Computed values

Task: estimate the harmonic transition-state theory on RPBE//rev-vdW-DF2 result for Zn(C2H5)* + MoO2F2* → Zn(C2H5)F* + MoO2F* on Mo(110) (remark: only an estimate, as no saddle converged).
Answer: log10 k_fwd (s⁻¹ per site, unit coverages) at 200 °C 5.0, log10 k_fwd (s⁻¹ per site, unit coverages) at 300 °C 6.4, log10 k_fwd (s⁻¹ per site, unit coverages) at 400 °C 7.3 and log10 kb (s⁻¹ per site, unit coverages) at 300 °C 13.1

Task: estimate the harmonic transition-state theory on r²SCAN+rVV10//rev-vdW-DF2 result for the reaction CHC(O)CHCO* + O* → CC(O)CHCO* + OH* on Ru(10-11) (remark: the same calculation in rev-vdW-DF2 missed its lab check on barriers).
Answer: log10 k_fwd (s⁻¹ per site, unit coverages) at 200 °C -4.1, log10 k_fwd (s⁻¹ per site, unit coverages) at 300 °C -1.1, log10 k_fwd (s⁻¹ per site, unit coverages) at 400 °C 1.0 and log10 kb (s⁻¹ per site, unit coverages) at 300 °C -0.6

Task: estimate the harmonic transition-state theory on optB88-vdW//rev-vdW-DF2 result for C2H4(ads) → 2 CH2(ads) on Mo5Si3(110) with Si termination (remark: the same calculation in rev-vdW-DF2 missed its lab check on barriers).
Answer: log10 of the forward rate constant in s⁻¹ at 200 °C -2.1, log10 of the forward rate constant in s⁻¹ at 300 °C 0.5, log10 of the forward rate constant in s⁻¹ at 400 °C 2.3, log10 kb (s⁻¹ per site, unit coverages) at 300 °C 3.0 and log10 of the reactive sticking coefficient at 300 °C -4.3

Task: estimate the harmonic transition-state theory on r²SCAN+rVV10//rev-vdW-DF2 result for the reaction Ti(HBr)(NH)Br2* → Ti(NH)Br2* + HBr* on N/Ti-terminated TiN(100) (remark: the same calculation in rev-vdW-DF2 missed its lab check on barriers; freeing the products takes more than this barrier; a reactant or product has no intact minimum).
Answer: log10 of the forward rate constant in s⁻¹ at 200 °C 11.4, log10 of the forward rate constant in s⁻¹ at 300 °C 11.6 and log10 of the forward rate constant in s⁻¹ at 400 °C 11.8

Q: What does harmonic transition-state theory on RPBE//rev-vdW-DF2 give for the breakup of surface-bound SiI3OC(CH3)(CHC(CH3)(O)) into surface-bound acac and SiI3 fragments on the PtSi(011) slab terminated by silicon (bulk cell edges b < a < c) (acac: acetylacetonate) (remark: a lower, chelated state may have been missed; only an estimate, as no saddle converged)?
A: The log10 of the forward rate constant in s⁻¹ at 200 °C is 4.3, the log10 of the forward rate constant in s⁻¹ at 300 °C is 6.0 and the log10 of the forward rate constant in s⁻¹ at 400 °C is 7.2.

Q: What does harmonic transition-state theory on RPBE//rev-vdW-DF2 give for the surface reaction CH3CH(C)NC(CH3)N_ads → CH3C(N)N_ads + CH3CHC_ads over Co(0001)?
A: The log10 of the forward rate constant in s⁻¹ at 200 °C is 2.4, the log10 of the forward rate constant in s⁻¹ at 300 °C is 4.3, the log10 of the forward rate constant in s⁻¹ at 400 °C is 5.7 and the log10 kb (s⁻¹ per site, unit coverages) at 300 °C is 3.7.

Task: estimate the harmonic transition-state theory on rev-vdW-DF2 result for the reaction PH* → H* + P* on Ni/Si-terminated NiSi(010) (axes b < a < c) (remark: this method missed its lab check on barriers).
Answer: log10 of the forward rate constant in s⁻¹ at 200 °C 12.2, log10 of the forward rate constant in s⁻¹ at 300 °C 12.3, log10 of the forward rate constant in s⁻¹ at 400 °C 12.5 and log10 kb (s⁻¹ per site, unit coverages) at 300 °C 8.2

Q: What does harmonic transition-state theory on optB88-vdW//rev-vdW-DF2 give for the reaction Ta(HI)(NH)* → Ta(NH)* + HI* on N-terminated ε-TaN(10-11) (remark: the same calculation in rev-vdW-DF2 missed its lab check on barriers)?
A: The log10 of the forward rate constant in s⁻¹ at 200 °C is 5.1, the log10 of the forward rate constant in s⁻¹ at 300 °C is 6.5, the log10 of the forward rate constant in s⁻¹ at 400 °C is 7.5 and the log10 kb (s⁻¹ per site, unit coverages) at 300 °C is 4.4.

Task: estimate the harmonic transition-state theory on optB88-vdW//rev-vdW-DF2 result for the reaction NH2N* → NHN* + H* on Rh(211) (remark: the same calculation in rev-vdW-DF2 missed its lab check on barriers).
Answer: log10 of the forward rate constant in s⁻¹ at 200 °C 8.1, log10 of the forward rate constant in s⁻¹ at 300 °C 8.8, log10 of the forward rate constant in s⁻¹ at 400 °C 9.4 and log10 kb (s⁻¹ per site, unit coverages) at 300 °C 4.6

Q: What does harmonic transition-state theory on r²SCAN+rVV10//rev-vdW-DF2 give for the reaction MoH(Cp)* → MoH* + (Cp)* on Si-terminated tetragonal MoSi2(112) (remark: the same calculation in rev-vdW-DF2 missed its lab check on barriers; no saddle, and the path may rise further)?
A: The log10 of the forward rate constant in s⁻¹ at 200 °C is -5.5, the log10 of the forward rate constant in s⁻¹ at 300 °C is -2.3 and the log10 of the forward rate constant in s⁻¹ at 400 °C is 0.0.

Q: What does harmonic transition-state theory on optB88-vdW//rev-vdW-DF2 give for the reaction CH2CCH2* → CH2CCH* + H* on Ir(111) (remark: the same calculation in rev-vdW-DF2 missed its lab check on barriers)?
A: The log10 of the forward rate constant in s⁻¹ at 200 °C is 8.6, the log10 of the forward rate constant in s⁻¹ at 300 °C is 9.3, the log10 of the forward rate constant in s⁻¹ at 400 °C is 9.8, the log10 kb (s⁻¹ per site, unit coverages) at 300 °C is 7.5 and the log10 of the reactive sticking coefficient at 300 °C is 0.0.

Task: estimate the harmonic transition-state theory on RPBE//rev-vdW-DF2 result for the reaction CCHCHCO* + O* → CCCHCO* + OH* on the W(110) surface (remark: the barrier may be too low, as DFT didn't follow the whole path).
Answer: log10 k_fwd (s⁻¹ per site, unit coverages) at 200 °C -10.1, log10 k_fwd (s⁻¹ per site, unit coverages) at 300 °C -6.0, log10 k_fwd (s⁻¹ per site, unit coverages) at 400 °C -3.1 and log10 kb (s⁻¹ per site, unit coverages) at 300 °C 4.6

Task: estimate the harmonic transition-state theory on optB88-vdW//rev-vdW-DF2 result for the reaction Rh(acac)3* → Rh(CH3C(O)CC(CH3)O)(acac)2* + H* on Al/Rh-terminated RhAl(110) (acac: acetylacetonate) (remark: the same calculation in rev-vdW-DF2 missed its lab check on barriers).
Answer: log10 of the forward rate constant in s⁻¹ at 200 °C 5.0, log10 of the forward rate constant in s⁻¹ at 300 °C 6.5, log10 of the forward rate constant in s⁻¹ at 400 °C 7.5 and log10 of the reactive sticking coefficient at 300 °C -3.5

Task: estimate the harmonic transition-state theory on r²SCAN+rVV10//rev-vdW-DF2 result for the reaction TiI4* + AlCl3* → AlCl3I* + TiI3* on Al-terminated γ-TiAl(110) (remark: the same calculation in rev-vdW-DF2 missed its lab check on barriers; the energy of spin polarization is rev-vdW-DF2's; an adsorbed state has a lower form, perhaps behind a barrier; DFT didn't follow the whole path; the slab's lower magnetic state isn't used).
Answer: log10 k_fwd (s⁻¹ per site, unit coverages) at 200 °C 11.0, log10 k_fwd (s⁻¹ per site, unit coverages) at 300 °C 11.2 and log10 k_fwd (s⁻¹ per site, unit coverages) at 400 °C 11.3

Q: What does harmonic transition-state theory on optB88-vdW//rev-vdW-DF2 give for the dissociation of adsorbed H2O into adsorbed OH and H on the Co/Si-terminated CoSi2(110) surface (remark: the same calculation in rev-vdW-DF2 missed its lab check on barriers)?
A: The log10 of the forward rate constant in s⁻¹ at 200 °C is 6.8, the log10 of the forward rate constant in s⁻¹ at 300 °C is 7.7, the log10 of the forward rate constant in s⁻¹ at 400 °C is 8.3, the log10 kb (s⁻¹ per site, unit coverages) at 300 °C is 1.3 and the log10 of the reactive sticking coefficient at 300 °C is -3.0.

Task: estimate the harmonic transition-state theory on optB88-vdW//rev-vdW-DF2 result for the reaction EtCpH* → (EtCp)* + H* on Ru/Si-terminated CsCl-type RuSi(110) (EtCpH: 1-ethylcyclopentadiene) (remark: the same calculation in rev-vdW-DF2 missed its lab check on barriers).
Answer: log10 of the forward rate constant in s⁻¹ at 200 °C 6.0, log10 of the forward rate constant in s⁻¹ at 300 °C 7.3, log10 of the forward rate constant in s⁻¹ at 400 °C 8.3, log10 kb (s⁻¹ per site, unit coverages) at 300 °C 7.7 and log10 of the reactive sticking coefficient at 300 °C -0.4